Computed values

NiAsO3 [P1]
functional: r²SCAN+U, with HSE06's ε∞
highest vibration at Γ, with the longitudinal shift: 918 cm⁻¹